DFT results

NH2/H-terminated Si(100)-(2×1) (one of each per dimer, all NH2 on the same side of the dimer row), band of the antisymmetric N-H stretch of NH2 bonded to Si (2 modes per cell) at the reacting site after the step N-H* + HfCl4 → N-HfCl3* + HCl, 1.2 nm² cell | PBEsol (remark: the product may have lower forms) | harmonic wavenumber (intensity-weighted mean): 3504 cm-1